First-principles data

* monoclinic Ba4GeBr4 [C2/m], (010) slab, film thickness 9.5 Å: r²SCAN VBM depth below vacuum 2.41 eV
* tetragonal CdZn2STe2 [I-4m2], (100) slab, film thickness 6.3 Å: HISS VBM depth below vacuum 5.86 eV
* RbCaSb [P4/nmm], (100) surface, 10.7 Å film: vdW-DF3-opt2 VBM depth below vacuum 3.51 eV
* orthorhombic cadmium selenide [Pmmn], (100) slab, film thickness 4.3 Å: PBEsol VBM depth below vacuum 5.90 eV; vs expt.: CdSe (wurtzite, P63mc): ionisation energy 6.5 eV
* BiAlO3, film with its surfaces parallel to the (001) planes, roughly 10 angstroms thick, using the ordered phase's crystallographic axes, outermost bismuth atoms replaced by yttrium: LDA VBM depth below vacuum 5.98 eV
* MgCd2Se3 [Imm2], (010) surface, 12.8 Å film: r²SCAN VBM depth below vacuum 6.29 eV
* orthorhombic InAlO3 [Pnma], (100) slab, film thickness 10.5 Å: HISS+SOC VBM depth below vacuum 8.33 eV
* Li3YAs2, film with its surfaces parallel to the (10-10) planes, roughly 11 angstroms thick, using the ordered phase's crystallographic axes, outermost lithium atoms replaced by silver: HSEsol VBM depth below vacuum 5.11 eV
* LaH2Cl [R-3m], sheet, 1 layer: PBEsol+D3 VBM depth below vacuum 5.87 eV
* monoclinic magnesium germanium nitride [P21/c], (001) slab, film thickness 8.3 Å: HSE06 VBM depth below vacuum 5.59 eV
* orthorhombic ordered Mg0.5Cd0.5O [Pmmn], (010) slab, film thickness 9.0 Å: r²SCAN VBM depth below vacuum 5.16 eV
* triclinic SrPS4 [P-1], (010) slab, film thickness 12.7 Å: PBEsol VBM depth below vacuum 6.41 eV
* scheelite-type ScVO4 [I41/a], (101) surface, 8.8 Å film: HISS VBM depth below vacuum 8.11 eV
* tetragonal SrPbSe2 [P4/mmm], (110) slab, film thickness 9.2 Å: r²SCAN+SOC VBM depth below vacuum 4.38 eV
* tetragonal NaAgC2 [P4/mmm], (110) slab, film thickness 13.1 Å: TASK VBM depth below vacuum 5.42 eV
* stannite copper cadmium germanium sulfide, (100) slab, film thickness 8.2 Å: SG4 VBM depth below vacuum 5.52 eV
* tetragonal ordered HgSe0.5Te0.5 [P-4m2], (100) slab, film thickness 11.2 Å: HISS+SOC VBM depth below vacuum 5.51 eV
* orthorhombic InGaBSb3 [Imm2], (100) slab, film thickness 4.1 Å: PBEsol VBM depth below vacuum 4.28 eV
* CdZn4SeTe4 [Imm2], (100) surface, 6.4 Å film: rev-vdW-DF2 VBM depth below vacuum 5.36 eV
* tetragonal BeZn3Te4 [I-42m], (100) slab, film thickness 14.9 Å: PBEsol VBM depth below vacuum 5.47 eV
* monoclinic LiCrGe2O6 [C2/c], (001) slab, film thickness 5.1 Å: HSE06 VBM depth below vacuum 7.32 eV
* orthorhombic Rb2PbO3 [Pnma], (110) slab, film thickness 7.9 Å: TASK VBM depth below vacuum 4.11 eV
* SrSeO4 [I41/a], (001) surface, 12.1 Å film: LDA VBM depth below vacuum 7.41 eV
* tetragonal BeCN2 [I-4m2], (100) slab, film thickness 11.8 Å: HISS VBM depth below vacuum 7.33 eV